Q: What does r2SCAN meta-GGA give for orthorhombic RuNiGaMg (Pmmm, orthorhombic)?
A: The mass density is 7.906 g/cm3, the mean NN distance is 2.570 Å, the cell parameter a is 3.161 Å, the b lattice parameter is 4.053 Å, the c-axis length is 4.160 Å and the average distance from the Mg site to its 8 nearest neighbors is 2.591 Å.